DFT results

## BInN$_{2}$ in No. 115, uniaxially strained by +1.5% along [001]
mBEEF results
E(ε) − E(0): 2.230 meV atom⁻¹
stress along the uniaxial loading direction (positive for tension): 4.994 GPa

## AgAuCaGaMg in No. 20
PET-OMAD-S (machine-learned potential) results
formation energy: -0.4 eV atom⁻¹